First-principles data

Ta-for-Ru substitution in amorphous Ru50Ti50 (sample mean, one value per site) was studied in PBEsol on r²SCAN geometries (remark: not checked against measurements; a learned potential made the glass; sites were chosen for an easy hop of the host's atom), where its dopant–vacancy pair binding energy, adjacent Ru vacancy, positive if attractive equals -0.20 eV. Within PBEsol on r²SCAN geometries, W-for-Ru substitution in amorphous Ru50Ta50 (sample mean, one value per site) (remark: not checked against measurements; a learned potential made the glass; only 1 site gave a value; sites were chosen for an easy hop of the host's atom) is found to have a dopant–vacancy pair binding energy, adjacent Ru vacancy, positive if attractive of -0.13 eV.